Calculated properties

Task: estimate the r2SCAN+rVV10 result for In/Au(100) (single adatom).
Answer: d_min(adatom–Au) at the lowest-energy adsorption site 2.78 Å, vertical adatom height in the most favourable adsorption site, referenced to the clean surface's outermost atom 1.80 Å, net atomic charge from Bader analysis at the most stable site 0.61 e and absolute Hirshfeld spin moment of the adatom at its most stable site 0.00 Bohr magnetons